Simulation summary

Compound & Case & Theory & Result \\
\hline
intermediate in the aqueous oxidation of the Si-Si bond of SiH(OH)-SiH2 in the ring SiH(OH)(SiH2)5 (a cluster model of amorphous silicon) by HO2⁻ & 3 further explicit waters, etchant at 1 mol/L, multistep oxidation; at this point: adduct & ωB97M-V/SMD//B3LYP-D4 & Wiberg bond order between the central Si and the leaving Si 0.85; charge of the central Si in Knizia's intrinsic atomic orbital scheme 0.93 e; IAO atomic charge on the departing Si atom 0.10 e \\
the first intermediate in the aqueous cleavage of the Si-Si bond of Si(OH)3-SiH2SiH3 (a cluster model of silicon) by water & 3 further explicit waters, in pure water, associative path; at this point: adduct & ωB97M-V/SMD//B3LYP-D4 & Wiberg bond order between the central Si and the leaving Si 0.87; charge of the central Si in Knizia's intrinsic atomic orbital scheme 1.54 e; IAO atomic charge on the departing Si atom 0.09 e \\
transition state 2 for oxidative attack of aqueous H2O2 on the Si-Si bond of the Si model cluster Si(SiH3)F2-SiH3 & 1 further explicit water, etchant at 1 mol/L, multistep oxidation; at this point: H transfer & ωB97M-V/SMD//B3LYP-D4 & Wiberg bond order between the central Si and the leaving Si 0.92; charge of the central Si in Knizia's intrinsic atomic orbital scheme 1.14 e; IAO atomic charge on the departing Si atom 0.31 e \\
first transition state in the aqueous oxidation of the Si-Si bond of Si(OH)3-Si(SiH3)3 (a cluster model of silicon) by peracetic acid & 3 further explicit waters, etchant at 1 mol/L, multistep oxidation; at this point: Si-O forms and H transfer & ωB97M-V/SMD//B3LYP-D4 & Wiberg bond order between the central Si and the leaving Si 0.84; charge of the central Si in Knizia's intrinsic atomic orbital scheme 1.57 e; IAO atomic charge on the departing Si atom -0.28 e; forming-bond Si–O Wiberg index 0.22 \\
the intermediate in the aqueous cleavage of the Si-Si bond of SiH(SiH3)2-SiH3 (a cluster model of silicon) by HF2⁻ & 4 further explicit waters, etchant at 1 mol/L, associative path; at this point: adduct & ωB97M-V/SMD//B3LYP-D4 & Wiberg bond order between the central Si and the leaving Si 0.97; charge of the central Si in Knizia's intrinsic atomic orbital scheme 0.33 e; IAO atomic charge on the departing Si atom 0.35 e; Si–F Wiberg index for the newly created bond 0.24 \\
first intermediate in the aqueous cleavage of the Si-Si bond of Si(OH)F-Si on an edge of a ten-atom cage cut from silicon and capped with H, as on a (100) face (a cluster model of silicon) by acid hydrolysis with H3O⁺ & 3 further explicit waters, etchant at 1 mol/L, associative path; at this point: adduct & ωB97M-V/SMD//B3LYP-D4 & Wiberg bond order between the central Si and the leaving Si 0.91; charge of the central Si in Knizia's intrinsic atomic orbital scheme 1.14 e; IAO atomic charge on the departing Si atom -0.02 e \\
the transition state in the aqueous cleavage of the Si-Si bond of SiH2-Si on an edge of a ten-atom cage cut from silicon and capped with H, as on a (100) face (a cluster model of silicon) by HF with H3O⁺ & 3 further explicit waters, etchant at 1 mol/L, its parts already together, direct path with no adduct; at this point: Si-F forms, Si-Si breaks and 4 H transfers & ωB97M-V/SMD//B3LYP-D4 & Wiberg bond order between the central Si and the leaving Si 0.12; charge of the central Si in Knizia's intrinsic atomic orbital scheme 0.86 e; IAO atomic charge on the departing Si atom -0.29 e; forming-bond Si–F Wiberg index 0.54 \\
first transition state in the aqueous cleavage of the Si-Si bond of Si(OH)3-Si(SiH3)(GeH3)2 (a cluster model of SiGe) by OH⁻ & 3 further explicit waters, etchant at 1 mol/L, associative path; at this point: Si-O forms and H transfer & ωB97M-V/SMD//B3LYP-D4 & Wiberg bond order between the central Si and the leaving Si 0.85; charge of the central Si in Knizia's intrinsic atomic orbital scheme 1.56 e; IAO atomic charge on the departing Si atom -0.17 e; forming-bond Si–O Wiberg index 0.22 \\